Relaxed structures from a DFT study of these cases:
- an As vacancy with added F near the interface of Al2O3 on cation-terminated In0.5Ga0.5As(001)
- an As vacancy near the interface of Al2O3 on cation-terminated In0.5Ga0.5As(001)

They can include metastable forms and reference structures, such as a clean host or a free molecule. Learned potentials proposed many of the starting structures, and made any amorphous part.

A periodic cell (Al58As47FGa28H2In28O98, charge +1, net moment 1 μB), relaxed in r2SCAN:
262
Lattice="11.849 0 0 0 11.7451 0 0.4268 0.5867 31.418" pbc="T T T"
In 6.529 5.651 0.016
In 0.473 0.139 0.051
Ga 9.102 3.16 0.103
O 7.887 10.617 0.138
Ga 2.665 3.34 0.243
In 11.45 6.614 0.272
In 6.145 0.082 0.469
Ga 2.913 9.188 0.847
Ga 8.987 9.296 0.85
As 4.396 4.759 1.526
As 7.665 1.831 1.668
As 10.271 4.73 1.669
As 7.547 7.485 1.749
As 1.696 1.686 1.829
As 1.563 7.485 1.833
As 10.565 10.8 1.885
As 4.432 10.64 2.007
In 0.064 3.235 3.125
In 5.941 3.286 3.082
Ga 9.041 0.383 3.227
Ga 3.123 6.103 3.194
Ga 8.898 6.091 3.246
In 6.013 8.977 3.285
In 0.098 9.134 3.314
Ga 3.023 0.361 3.396
As 1.71 4.653 4.643
As 7.658 10.552 4.629
As 4.484 1.809 4.724
As 10.33 1.852 4.726
As 7.542 4.642 4.703
As 4.355 7.605 4.746
As 10.317 7.588 4.68
As 1.705 10.557 4.801
In 6.063 0.256 6.135
In 0.117 6.146 6.121
Ga 8.98 9.085 6.133
In 11.909 0.32 6.167
Ga 3.059 3.227 6.156
Ga 8.941 3.239 6.192
In 5.998 6.146 6.177
Ga 3.047 9.09 6.237
As 1.695 1.765 7.634
As 10.349 4.697 7.624
As 7.609 7.635 7.627
As 4.446 10.566 7.646
As 10.328 10.555 7.625
As 7.616 1.733 7.663
As 4.408 4.674 7.651
As 1.67 7.611 7.668
Ga 3.064 0.291 9.08
Ga 8.987 0.262 9.112
In 6.005 3.204 9.116
In 11.929 3.215 9.101
Ga 3.045 6.128 9.097
Ga 8.989 6.165 9.071
In 6.013 9.082 9.117
In 11.912 9.101 9.112
As 4.407 1.738 10.598
As 10.367 1.724 10.598
As 1.677 4.682 10.586
As 7.638 4.691 10.555
As 4.422 7.566 10.566
As 10.345 7.591 10.586
As 7.611 10.549 10.587
As 1.675 10.598 10.556
Ga 3.014 9.055 11.929
Ga 3.027 3.208 12.033
Ga 8.999 3.219 12.015
Ga 8.96 9.048 12.015
In 6.055 0.31 12.056
In 11.994 0.322 12.116
In 6.044 6.122 12.056
In 11.955 6.143 12.076
As 4.385 10.493 13.356
As 10.348 10.505 13.448
As 7.627 1.835 13.527
As 4.431 4.616 13.511
As 7.636 7.581 13.549
As 1.666 7.687 13.516
As 10.375 4.651 13.56
As 1.7 1.858 13.656
Ga 9.048 0.303 14.837
Ga 3.171 6.242 14.81
Ga 3.043 11.887 14.836
In 5.943 9.08 14.877
Ga 8.984 6.065 15.021
In 11.788 9.012 15.037
In 5.985 3.22 15.096
In 11.841 3.215 15.216
F 2.024 5.268 15.99
As 7.614 10.614 16.18
As 4.675 1.264 16.308
As 1.607 10.564 16.314
As 4.503 7.516 16.412
As 10.373 1.508 16.584
As 7.684 4.558 16.566
As 10.383 7.392 16.601
Ga 2.854 8.862 17.553
Ga 8.82 9.054 17.565
In 0.578 5.723 17.711
In 6.441 6.452 17.835
Ga 8.925 2.847 18.04
In 0.434 0.357 18.099
O 1.439 7.686 18.124
In 6.446 11.952 18.125
Ga 3.455 1.928 18.183
O 7.371 8.203 18.446
O 1.636 2.068 18.561
O 7.909 1.515 18.95
O 4.449 3.242 19.012
H 9.703 3.747 19.03
O 3.2 9.891 18.967
O 8.738 10.23 19.11
O 3.477 5.989 19.459
O 4.055 0.802 19.614
O 0.781 4.669 19.618
Al 0.872 8.276 19.658
O 5.881 10.509 19.701
Al 4.646 4.782 19.78
O 6.138 5.791 19.81
O 11.286 9.26 19.787
Al 7.252 9.366 19.811
Al 1.201 2.988 20.02
O 11.691 11.704 20.03
Al 4.078 10.82 20.1
Al 10.162 10.69 20.156
O 11.786 7.056 20.6
Al 4.426 2.261 20.715
Al 8.03 1.48 20.783
O 11.517 2.536 20.769
O 2.225 8.275 20.822
O 6.297 2.171 20.942
Al 3.153 6.808 20.922
O 9.606 0.545 21.116
O 2.625 2.969 21.081
Al 0.485 5.522 21.144
O 7.162 8.259 21.223
O 4.801 4.026 21.412
Al 6.218 6.716 21.363
Al 10.883 8.417 21.436
O 8.583 3.123 21.491
O 9.502 9.647 21.478
Al 11.462 0.886 21.657
O 3.223 10.595 21.738
Al 10.325 3.304 21.898
Al 6.744 3.697 21.936
O 2.14 5.658 21.893
O 4.568 6.952 21.957
O 7.39 11.916 21.951
O 10.972 4.945 22.143
O 4.345 1.13 22.204
Al 2.152 9.24 22.332
O 1.293 0.94 22.385
Al 3.07 4.124 22.435
O 6.955 5.459 22.373
O 9.82 7.431 22.491
O 0.326 9.116 22.486
Al 8.42 8.611 22.561
Al 6.029 1.064 22.657
Al 9.01 11.496 22.83
Al 2.88 12.031 22.853
O 10.882 11.477 23.042
O 11.049 2.332 23.198
O 6.546 2.702 23.38
Al 10.3 6.037 23.442
O 1.62 3.785 23.598
O 2.855 8.113 23.551
O 4.161 4.79 23.69
O 8.547 9.999 23.736
Al 1.107 2.08 23.786
Al 3.812 6.597 23.795
Al 11.854 10.279 23.816
O 8.866 1.204 23.946
O 7.577 7.721 23.878
O 1.85 10.392 23.993
Al 7.305 6.01 24.054
O 8.98 5.2 24.225
O 6.215 0.468 24.408
O 2.83 1.307 24.355
O 11.758 6.385 24.402
Al 7.365 1.795 24.629
Al 1.192 5.142 24.725
O 5.276 6.832 24.738
Al 10.346 1.703 24.882
Al 2.425 9.008 25.023
O 12.122 1.478 25.215
Al 5.058 4.69 25.233
O 2.636 5.988 25.235
Al 8.178 8.962 25.15
O 11.048 9.59 25.218
O 6.824 4.811 25.251
O 6.368 9.568 25.425
O 9.483 7.601 25.567
Al 8.569 4.165 25.708
Al 11.415 7.801 25.683
O 10.271 3.385 25.756
Al 3.717 1.491 25.887
Al 5.41 8.176 25.903
Al 6.098 11.243 25.888
O 4.647 3.058 25.957
O 7.859 2.551 26.087
O 1.266 8.352 26.153
O 3.739 8.797 26.157
O 9.772 0.526 26.265
O 1.056 4.336 26.303
O 4.593 11.837 26.557
O 8.615 9.733 26.725
Al 10.309 10.535 26.697
Al 0.758 1.082 26.834
O 4.551 5.389 26.897
Al 2.64 5.141 27.014
O 11.17 6.598 27.036
O 12.114 11.205 27.049
O 2.412 1.523 27.123
Al 11.437 3.699 27.085
Al 9.403 6.677 27.064
O 6.611 7.488 27.074
O 6.967 12.084 27.225
O 8.766 5.058 27.254
Al 8.489 1.294 27.373
Al 2.617 8.144 27.549
Al 4.878 3.694 27.727
O 11.566 2.102 27.86
O 1.942 6.501 27.96
Al 5.627 6.353 28.114
Al 7.658 8.854 28.056
O 3.123 3.847 28.204
O 10.847 9.475 28.21
O 4.197 7.611 28.347
Al 12.136 6.241 28.438
Al 5.432 12.15 28.371
O 4.93 2.13 28.474
O 8.853 2.685 28.545
O 6.301 4.635 28.455
O 8.889 7.479 28.482
O 6.09 9.728 28.455
Al 12.229 10.451 28.612
Al 8.044 4.236 28.719
O 11.773 4.53 28.68
O 1.98 9.563 28.657
Al 3.096 1.991 28.759
O 9.251 12.066 28.82
Al 10.558 1.456 29.22
O 3.728 11.938 29.157
Al 5.2 8.585 29.42
Al 10.021 8.498 29.468
O 8.464 9.519 29.54
O 6.174 7.122 29.744
O 11.461 7.21 29.678
O 11.763 11.81 29.708
Al 3.035 10.5 29.751
Al 8.088 11.178 29.793
O 6.534 12.056 29.843
O 1.734 2.17 29.919
Al 0.648 3.573 30.022
O 8.334 4.766 30.437
O 10.904 2.712 30.571
O 4.178 9.394 30.573
H 4.135 3.293 30.687
O 1.494 4.688 31.076
O 10.478 8.825 31.193
O 2.137 10.793 31.236

A periodic cell (Al58As47FGa28H2In28O98, charge -1, net moment 1 μB), relaxed in r2SCAN:
262
Lattice="11.849 0 0 0 11.7451 0 0.4268 0.5867 31.418" pbc="T T T"
In 0.457 0.149 0.046
In 6.591 5.556 -0.003
Ga 9.133 3.155 0.082
O 7.898 10.633 0.127
Ga 2.662 3.426 0.324
In 11.412 6.619 0.298
In 6.154 0.092 0.462
Ga 2.898 9.196 0.856
Ga 8.964 9.298 0.892
As 4.285 4.924 1.567
As 7.63 1.886 1.658
As 10.225 4.748 1.693
As 1.651 1.718 1.833
As 7.469 7.559 1.771
As 1.5 7.538 1.865
As 10.529 10.847 1.889
As 4.408 10.677 2.003
In 5.867 3.393 3.016
Ga 8.984 0.424 3.23
In 11.88 3.273 3.151
Ga 8.831 6.163 3.243
Ga 3.002 6.129 3.265
In 5.99 9.041 3.329
In 0.05 9.195 3.335
Ga 2.992 0.407 3.395
As 4.452 1.88 4.708
As 10.281 1.888 4.736
As 1.621 4.689 4.726
As 7.489 4.686 4.695
As 10.27 7.64 4.699
As 7.613 10.623 4.681
As 4.298 7.66 4.762
As 1.676 10.606 4.818
In 6.012 0.34 6.155
In 11.872 0.367 6.18
Ga 3.022 3.263 6.18
Ga 8.89 3.287 6.195
In 5.95 6.195 6.176
In 11.894 6.207 6.173
Ga 8.937 9.137 6.158
Ga 3.013 9.136 6.264
As 7.568 7.674 7.643
As 1.66 1.801 7.661
As 7.575 1.793 7.693
As 4.371 4.721 7.67
As 10.294 4.736 7.65
As 1.628 7.665 7.702
As 4.407 10.626 7.664
As 10.296 10.602 7.65
Ga 3.024 0.327 9.117
Ga 8.959 0.32 9.133
In 11.895 3.263 9.122
Ga 3.004 6.171 9.121
Ga 8.95 6.209 9.095
In 5.976 9.135 9.126
In 5.969 3.265 9.15
In 11.882 9.161 9.154
As 4.363 1.789 10.621
As 10.344 1.771 10.629
As 1.646 4.719 10.617
As 7.624 4.731 10.581
As 4.386 7.617 10.579
As 10.323 7.625 10.608
As 7.584 10.595 10.597
As 1.633 10.655 10.613
In 6.038 6.184 12.047
Ga 2.968 9.082 11.964
Ga 8.943 9.098 12.024
In 6.024 0.361 12.059
Ga 2.975 3.23 12.087
Ga 8.995 3.278 12.058
In 11.91 6.157 12.121
In 11.985 0.419 12.189
As 4.34 10.553 13.355
As 7.616 1.861 13.535
As 4.456 4.65 13.48
As 7.613 7.641 13.55
As 10.347 10.537 13.458
As 10.367 4.657 13.625
As 1.647 7.69 13.56
As 1.624 1.977 13.771
Ga 9.058 0.344 14.844
Ga 3.267 6.296 14.796
Ga 2.985 11.945 14.834
In 5.953 9.188 14.856
Ga 8.994 6.145 15.029
In 5.982 3.258 15.095
In 11.736 9.011 15.072
In 11.882 3.49 15.516
F 2.438 5.262 16.128
As 7.623 10.662 16.183
As 4.669 1.281 16.29
As 1.591 10.563 16.32
As 4.555 7.61 16.375
As 10.376 1.556 16.551
As 7.691 4.578 16.563
As 10.378 7.401 16.67
Ga 2.831 8.83 17.533
Ga 8.801 9.056 17.526
In 0.687 5.548 17.584
In 6.423 6.461 17.807
Ga 8.923 2.837 18.029
In 0.386 0.368 18.066
O 1.448 7.597 18.09
In 6.427 11.963 18.112
Ga 3.449 1.909 18.166
O 7.352 8.21 18.427
O 1.637 2.039 18.567
O 7.904 1.505 18.948
O 4.453 3.209 19.016
H 9.68 3.739 19.038
O 3.224 9.83 18.958
O 8.745 10.209 19.109
O 3.5 5.959 19.448
O 4.048 0.773 19.6
O 0.809 4.636 19.612
Al 0.855 8.191 19.613
O 5.883 10.504 19.7
Al 4.669 4.754 19.766
O 6.152 5.775 19.795
O 11.299 9.217 19.781
Al 7.251 9.358 19.79
Al 1.213 2.962 20.019
O 11.696 11.668 20.017
Al 10.175 10.651 20.137
Al 4.078 10.789 20.078
O 11.78 7.016 20.608
Al 4.426 2.228 20.702
Al 8.041 1.45 20.768
O 11.525 2.502 20.758
O 2.209 8.23 20.797
O 6.3 2.134 20.937
Al 3.165 6.782 20.902
O 9.617 0.519 21.108
O 2.637 2.938 21.087
Al 0.502 5.485 21.123
O 7.175 8.244 21.207
Al 6.23 6.698 21.343
O 4.818 4 21.402
Al 10.899 8.39 21.428
O 8.588 3.093 21.485
O 9.525 9.629 21.48
Al 11.471 0.85 21.636
O 3.221 10.559 21.721
Al 10.334 3.271 21.883
Al 6.747 3.668 21.92
O 2.158 5.632 21.884
O 4.579 6.939 21.943
O 7.402 11.882 21.936
O 10.992 4.909 22.13
O 4.352 1.087 22.189
O 6.968 5.434 22.349
Al 2.15 9.204 22.3
O 1.301 0.908 22.37
Al 3.085 4.102 22.427
O 9.83 7.405 22.483
Al 8.431 8.586 22.546
O 0.333 9.088 22.488
Al 6.038 1.034 22.633
Al 9.023 11.461 22.81
Al 2.885 11.993 22.843
O 10.893 11.452 23.037
O 11.063 2.305 23.185
O 6.553 2.672 23.364
Al 10.326 6.007 23.419
O 2.856 8.09 23.535
O 1.634 3.759 23.591
O 4.175 4.775 23.678
O 8.55 9.968 23.727
Al 1.12 2.052 23.769
Al 3.816 6.578 23.779
Al 11.865 10.256 23.813
O 8.878 1.174 23.924
O 7.581 7.688 23.859
Al 7.347 5.973 24.021
O 1.861 10.377 23.984
O 9.006 5.159 24.187
O 2.845 1.289 24.336
O 11.772 6.355 24.394
O 6.227 12.18 24.384
Al 7.376 1.763 24.606
Al 1.208 5.112 24.721
O 5.261 6.809 24.746
Al 10.365 1.665 24.857
Al 2.432 8.989 25.008
Al 8.178 8.928 25.14
O 12.14 1.432 25.193
Al 5.073 4.703 25.228
O 6.845 4.796 25.225
O 2.649 5.961 25.231
O 11.057 9.561 25.211
O 6.368 9.537 25.409
O 9.492 7.567 25.548
O 10.295 3.348 25.728
Al 8.596 4.13 25.672
Al 11.427 7.774 25.674
Al 3.732 1.483 25.869
O 4.663 3.052 25.939
Al 5.406 8.153 25.913
Al 6.101 11.215 25.866
O 7.875 2.522 26.058
O 1.277 8.328 26.137
O 3.741 8.791 26.145
O 9.787 12.228 26.233
O 1.068 4.311 26.297
O 4.6 11.82 26.529
O 8.619 9.701 26.712
Al 10.316 10.5 26.695
Al 0.775 1.051 26.819
O 4.571 5.374 26.903
Al 2.652 5.124 27.017
O 11.184 6.592 27.039
O 12.126 11.176 27.042
O 2.427 1.507 27.103
Al 11.447 3.672 27.075
Al 9.417 6.66 27.056
O 6.627 7.466 27.059
O 8.808 5.028 27.205
O 6.975 12.055 27.195
Al 8.509 1.242 27.336
Al 2.621 8.129 27.544
Al 4.904 3.672 27.715
O 11.584 2.073 27.834
O 1.943 6.484 27.957
Al 5.661 6.33 28.119
Al 7.651 8.83 28.051
O 3.145 3.826 28.191
O 10.844 9.459 28.214
O 4.203 7.598 28.325
O 6.354 4.594 28.415
O 6.073 9.707 28.435
Al 5.442 12.117 28.358
O 4.942 2.103 28.455
O 8.926 2.629 28.471
Al 12.138 6.226 28.454
O 8.894 7.464 28.468
Al 12.228 10.437 28.615
Al 3.108 1.973 28.747
Al 8.109 4.181 28.661
O 11.786 4.506 28.668
O 1.98 9.544 28.653
O 9.263 12.021 28.79
O 3.738 11.911 29.133
Al 10.552 1.449 29.191
Al 5.198 8.558 29.424
Al 10.008 8.485 29.477
O 8.447 9.5 29.529
O 6.182 7.104 29.725
O 11.461 7.207 29.687
Al 3.036 10.485 29.749
O 11.763 11.8 29.695
Al 8.099 11.163 29.792
O 6.545 12.04 29.826
O 1.748 2.153 29.898
Al 0.667 3.555 30.02
O 8.515 4.706 30.301
O 10.932 2.676 30.56
O 4.169 9.373 30.574
H 4.11 3.345 30.754
O 1.477 4.696 31.066
O 10.442 8.823 31.204
O 2.135 10.804 31.223

A periodic cell (Al58As47FGa28H2In28O98, charge -2), relaxed in r2SCAN:
262
Lattice="11.849 0 0 0 11.7451 0 0.4268 0.5867 31.418" pbc="T T T"
In 0.45 0.149 0.052
Ga 9.147 3.154 0.078
O 7.9 10.637 0.128
Ga 2.666 3.45 0.348
In 11.399 6.626 0.31
In 6.157 0.099 0.463
Ga 2.893 9.198 0.86
Ga 8.953 9.295 0.912
As 4.264 4.974 1.575
As 7.623 1.905 1.653
As 10.215 4.752 1.699
As 1.644 1.724 1.83
As 7.443 7.565 1.769
As 1.482 7.554 1.872
As 10.518 10.857 1.891
As 4.403 10.685 2.001
In 5.852 3.426 2.993
Ga 8.964 0.43 3.23
In 11.878 3.283 3.153
Ga 8.812 6.181 3.239
Ga 2.965 6.128 3.276
In 5.989 9.053 3.334
In 11.885 9.211 3.341
Ga 2.986 0.416 3.393
As 4.447 1.898 4.697
As 10.271 1.895 4.728
As 1.602 4.693 4.746
As 7.479 4.695 4.692
As 10.258 7.649 4.702
As 7.601 10.635 4.691
As 4.282 7.668 4.754
As 1.671 10.616 4.819
In 5.997 0.355 6.152
In 11.86 0.376 6.177
Ga 3.014 3.265 6.182
Ga 8.881 3.293 6.19
In 5.933 6.203 6.172
In 11.873 6.213 6.18
Ga 8.923 9.143 6.161
Ga 3.006 9.139 6.263
As 7.554 7.678 7.644
As 10.287 10.607 7.648
As 1.651 1.804 7.663
As 7.567 1.799 7.687
As 4.36 4.724 7.669
As 10.277 4.742 7.656
As 1.618 7.667 7.698
As 4.398 10.633 7.661
Ga 3.012 0.324 9.117
Ga 8.953 0.329 9.129
In 5.966 3.274 9.144
In 11.885 3.268 9.119
Ga 2.994 6.174 9.119
Ga 8.93 6.21 9.1
In 5.965 9.142 9.124
In 11.874 9.164 9.148
As 4.361 1.79 10.607
As 10.334 1.779 10.629
As 1.635 4.726 10.614
As 7.61 4.735 10.589
As 4.377 7.62 10.578
As 10.313 7.631 10.602
As 1.626 10.647 10.613
As 7.579 10.601 10.592
Ga 2.955 9.074 11.968
Ga 8.936 9.103 12.021
In 6.017 0.364 12.054
Ga 2.969 3.226 12.072
Ga 8.985 3.287 12.058
In 6.026 6.19 12.05
In 11.891 6.157 12.122
In 11.977 0.414 12.177
As 4.336 10.548 13.347
As 7.608 1.864 13.533
As 4.444 4.651 13.475
As 7.609 7.642 13.546
As 10.337 10.544 13.458
As 10.356 4.654 13.63
As 1.634 7.682 13.57
As 1.622 1.966 13.745
Ga 9.049 0.348 14.848
Ga 3.257 6.287 14.808
In 5.951 9.191 14.848
Ga 2.98 11.944 14.817
Ga 8.993 6.157 15.031
In 5.973 3.262 15.089
In 11.723 9.015 15.075
In 11.918 3.492 15.5
F 2.486 5.239 16.159
As 7.603 10.676 16.184
As 4.656 1.287 16.286
As 1.583 10.576 16.314
As 4.545 7.623 16.37
As 10.372 1.571 16.541
As 7.681 4.582 16.561
As 10.366 7.419 16.681
Ga 2.824 8.85 17.53
Ga 8.78 9.062 17.512
In 0.699 5.544 17.598
In 6.407 6.467 17.798
Ga 8.919 2.843 18.021
In 0.368 0.379 18.059
O 1.457 7.618 18.096
In 6.417 11.977 18.113
Ga 3.442 1.911 18.166
O 7.333 8.216 18.425
O 1.636 2.033 18.584
O 7.908 1.505 18.95
O 4.449 3.21 19.022
H 9.678 3.74 19.036
O 3.226 9.84 18.962
O 8.743 10.202 19.114
O 3.503 5.96 19.46
O 4.05 0.777 19.604
O 0.827 4.626 19.648
Al 0.862 8.191 19.62
O 5.882 10.508 19.712
Al 4.674 4.756 19.767
O 6.155 5.776 19.795
O 11.299 9.208 19.792
Al 7.246 9.36 19.788
Al 1.219 2.955 20.037
O 11.699 11.658 20.018
Al 10.177 10.644 20.134
Al 4.081 10.793 20.081
O 11.797 7.017 20.628
Al 4.43 2.229 20.702
Al 8.048 1.447 20.766
O 11.527 2.491 20.765
O 2.218 8.234 20.805
O 6.305 2.132 20.939
Al 3.174 6.786 20.911
O 9.622 0.516 21.11
O 2.646 2.931 21.104
Al 0.518 5.485 21.141
O 7.183 8.244 21.208
Al 6.237 6.698 21.341
O 4.827 4.001 21.405
Al 10.907 8.391 21.435
O 8.595 3.09 21.489
O 9.533 9.635 21.493
Al 11.474 0.84 21.632
O 3.225 10.562 21.728
Al 10.341 3.267 21.887
Al 6.753 3.665 21.919
O 2.174 5.639 21.907
O 7.408 11.879 21.935
O 4.589 6.942 21.95
O 11.001 4.905 22.139
O 4.36 1.086 22.19
O 6.977 5.432 22.346
Al 2.155 9.206 22.307
O 1.304 0.904 22.372
Al 3.096 4.1 22.434
O 9.835 7.404 22.486
Al 8.435 8.585 22.547
O 0.339 9.09 22.497
Al 6.045 1.032 22.628
Al 9.029 11.452 22.806
Al 2.891 11.998 22.842
O 10.898 11.452 23.045
O 11.069 2.307 23.193
O 6.56 2.67 23.364
Al 10.335 6.006 23.42
O 2.861 8.093 23.54
O 1.638 3.758 23.594
O 4.184 4.773 23.683
O 8.551 9.964 23.733
Al 1.121 2.051 23.768
Al 3.817 6.577 23.781
Al 11.87 10.258 23.821
O 8.883 1.167 23.922
O 7.583 7.683 23.858
Al 7.36 5.967 24.017
O 1.864 10.379 23.993
O 9.015 5.152 24.181
O 2.851 1.293 24.334
O 11.779 6.352 24.398
O 6.232 12.176 24.379
Al 7.382 1.757 24.602
Al 1.214 5.108 24.726
O 5.257 6.808 24.756
Al 10.372 1.656 24.854
Al 2.436 8.992 25.013
Al 8.177 8.921 25.143
O 12.147 1.42 25.192
Al 5.081 4.71 25.233
O 6.854 4.795 25.222
O 2.654 5.958 25.236
O 11.061 9.556 25.215
O 6.367 9.532 25.406
O 9.498 7.561 25.545
O 10.305 3.34 25.724
Al 8.607 4.123 25.665
Al 11.433 7.77 25.678
Al 3.738 1.486 25.868
O 4.673 3.053 25.938
Al 5.404 8.152 25.92
Al 6.102 11.211 25.86
O 7.882 2.517 26.053
O 1.281 8.324 26.138
O 3.742 8.798 26.149
O 9.792 12.217 26.228
O 1.074 4.306 26.299
O 4.603 11.818 26.52
O 8.619 9.693 26.712
Al 10.318 10.492 26.699
Al 0.783 1.043 26.819
O 4.58 5.372 26.909
Al 2.658 5.121 27.024
O 11.191 6.592 27.044
O 12.132 11.168 27.043
O 2.433 1.505 27.1
Al 11.453 3.665 27.077
Al 9.424 6.657 27.057
O 6.636 7.463 27.052
O 8.822 5.023 27.192
O 6.98 12.05 27.187
Al 8.517 1.228 27.33
Al 2.623 8.126 27.548
Al 4.915 3.667 27.716
O 11.592 2.064 27.829
O 1.944 6.48 27.96
Al 5.677 6.326 28.121
Al 7.647 8.823 28.054
O 3.155 3.821 28.19
O 10.844 9.455 28.216
O 4.206 7.597 28.317
O 6.374 4.584 28.405
O 6.066 9.705 28.427
Al 5.448 12.106 28.357
O 4.949 2.095 28.45
O 8.947 2.613 28.451
Al 12.139 6.222 28.465
O 8.897 7.462 28.465
Al 8.133 4.167 28.644
Al 12.229 10.432 28.619
Al 3.115 1.968 28.747
O 11.793 4.5 28.668
O 1.981 9.54 28.653
O 9.269 12.01 28.785
O 3.744 11.903 29.126
Al 10.555 1.445 29.187
Al 5.2 8.552 29.425
Al 10.004 8.482 29.483
O 8.442 9.497 29.528
O 6.194 7.106 29.71
O 11.46 7.208 29.692
Al 3.039 10.481 29.749
O 11.765 11.796 29.693
Al 8.105 11.161 29.796
O 6.551 12.038 29.821
O 1.755 2.146 29.891
Al 0.676 3.548 30.023
O 8.587 4.695 30.257
O 10.946 2.662 30.559
O 4.167 9.367 30.574
H 4.104 3.356 30.772
O 1.478 4.697 31.063
O 10.431 8.826 31.208
O 2.136 10.808 31.218
In 7.042 6.085 31.399
